First-principles data

Formula & Space group & Method & Result \\
\hline
AuGaI₃Br & No. 1 & r²SCAN+rVV10 & minimum Ga–Br interatomic distance 2.31 Å; minimum Ga–I interatomic distance 2.52 Å; minimum Au–I interatomic distance 2.59 Å \\
NbSiTe & No. 129 & r²SCAN+rVV10 & first-neighbor distance r(Si–Si) 2.50 Å; minimum Nb–Si interatomic distance 2.64 Å; minimum Nb–Te interatomic distance 2.88 Å \\
La₄C₂S & No. 166 & r²SCAN+rVV10 & minimum La–C interatomic distance 2.59 Å; minimum La–S interatomic distance 2.94 Å \\
CuCr₂O₆ & No. 2 & r²SCAN & minimum Cr–O interatomic distance 1.61 Å; minimum Cu–O interatomic distance 1.93 Å \\
Bi₂ScS₄Br & No. 12 & r²SCAN+rVV10 & minimum Sc–S interatomic distance 2.58 Å; minimum Bi–S interatomic distance 2.66 Å; minimum Bi–Br interatomic distance 3.22 Å \\
LuCl₃ & No. 148 & r²SCAN+rVV10 & minimum Lu–Cl interatomic distance 2.58 Å \\
Ba₂TiNbO₆ & No. 225 & r²SCAN & minimum Ti–O interatomic distance 2.02 Å; minimum Nb–O interatomic distance 2.03 Å; minimum Ba–O interatomic distance 2.86 Å \\
NiPdAs & P-62m & r²SCAN & minimum Ni–As interatomic distance 2.36 Å; minimum Pd–As interatomic distance 2.54 Å \\
anti-K2NiF4-type Ca₄Bi₂O & - & r²SCAN+rVV10 & minimum Ca–O interatomic distance 2.36 Å; minimum Ca–Bi interatomic distance 3.22 Å \\
Tl2CoBr2F2 & C2/m & r²SCAN+U+rVV10 & minimum Co–F interatomic distance 1.97 Å; minimum Tl–F interatomic distance 2.62 Å; minimum Co–Br interatomic distance 2.66 Å \\
β-quartz-type AlPO₄ & - & r²SCAN & minimum P–O interatomic distance 1.52 Å; minimum Al–O interatomic distance 1.73 Å \\
Ag₃Sn₂Si₃P₆ & No. 217 & r²SCAN & minimum Si–P interatomic distance 2.26 Å; minimum Ag–P interatomic distance 2.61 Å; minimum Sn–P interatomic distance 2.62 Å \\
Ag4(SO4)Te & P213 & r²SCAN & minimum S–O interatomic distance 1.47 Å; minimum Ag–O interatomic distance 2.39 Å; minimum Ag–Te interatomic distance 2.78 Å \\
Ag₂MgGeS₄ & No. 31 & r²SCAN & minimum Ge–S interatomic distance 2.22 Å; minimum Mg–S interatomic distance 2.43 Å; minimum Ag–S interatomic distance 2.52 Å \\
Sc₂N & No. 166 & r²SCAN & minimum Sc–N interatomic distance 2.22 Å \\
Hf₂NbTe₂ & No. 139 & r²SCAN+rVV10 & minimum Hf–Te interatomic distance 2.93 Å; minimum Nb–Te interatomic distance 2.98 Å \\
VNi₃Al₂ & No. 123 & r²SCAN & minimum Ni–Al interatomic distance 2.46 Å; minimum V–Ni interatomic distance 2.56 Å \\
palmierite-type Ba₃Nb₂O₈ & - & r²SCAN & minimum Nb–O interatomic distance 1.84 Å; minimum Ba–O interatomic distance 2.57 Å \\
ZnCN₂ & No. 122 & r²SCAN & minimum C–N interatomic distance 1.22 Å; minimum Zn–N interatomic distance 1.98 Å \\
Ac₂CdBr₈ & No. 12 & r²SCAN+rVV10 & minimum Cd–Br interatomic distance 2.78 Å; minimum Ac–Br interatomic distance 3.01 Å \\
CsOsP & No. 129 & r²SCAN+rVV10 & minimum Os–P interatomic distance 2.34 Å; minimum Cs–P interatomic distance 3.51 Å \\
PaTiCl6 & C2/m & r²SCAN+U+rVV10 & minimum Ti–Cl interatomic distance 2.54 Å; minimum Pa–Cl interatomic distance 2.65 Å \\
TaO₂At & No. 63 & r²SCAN+rVV10 & minimum Ta–O interatomic distance 1.93 Å; minimum Ta–At interatomic distance 3.04 Å \\
tetragonal CeC₂ & No. 139 & r²SCAN & first-neighbor distance r(C–C) 1.30 Å; minimum Ce–C interatomic distance 2.55 Å \\
ZnSnP₁₄ & No. 62 & r²SCAN & first-neighbor distance r(P–P) 2.19 Å; minimum Zn–P interatomic distance 2.42 Å; minimum Sn–P interatomic distance 2.68 Å \\
BaMnS₂ & No. 63 & r²SCAN+rVV10 & minimum Mn–S interatomic distance 2.35 Å; minimum Ba–S interatomic distance 3.19 Å \\
Ba₂Bi₂Se₅ & No. 164 & r²SCAN+rVV10 & minimum Bi–Se interatomic distance 2.90 Å; minimum Ba–Se interatomic distance 3.22 Å \\
Sr₂Co(BO₃)₂ & No. 12 & r²SCAN+U & minimum B–O interatomic distance 1.37 Å; minimum Co–O interatomic distance 2.10 Å; minimum Sr–O interatomic distance 2.58 Å \\
SrCuSF & No. 129 & r²SCAN & minimum Cu–S interatomic distance 2.41 Å; minimum Sr–F interatomic distance 2.45 Å \\
VWO₄ & No. 65 & r²SCAN & minimum W–O interatomic distance 1.91 Å; minimum V–O interatomic distance 1.99 Å \\
Li₂Pt₃B & No. 212 & r²SCAN & minimum Pt–B interatomic distance 2.16 Å; first-neighbor distance r(Li–Li) 2.59 Å \\
BaMg₃SiN₄ & No. 88 & r²SCAN & minimum Si–N interatomic distance 1.77 Å; minimum Mg–N interatomic distance 2.03 Å; minimum Ba–N interatomic distance 2.73 Å \\